Simulation summary

non-crystalline In-Ga oxide of metal composition In:Ga = 2:1, O atom (bonded to 1 In and 3 Ga at 1.95 to 2.34 Å), quenched structure 3, no defects by r2SCAN with semicore states (remark: such values missed their lab check; a learned potential made the glass; the sign means little, as η is near 1) → ¹⁷O QCC (C_Q) -2.22 MHz
bare monoclinic WO3(001), reaction H2 → H* + H* (dissociative adsorption), A = 1.08 nm² per surface cell by RPBE//r2SCAN+rVV10 (remark: r2SCAN+rVV10 missed its lab check on barriers) → surface reaction barrier from the adsorbed reactant, E_act 1.32 eV, ETS − E(separated reactants) 1.41 eV, reverse barrier -0.04 eV, maximum uphill energy along the reaction pathway, from any state to any later one 1.44 eV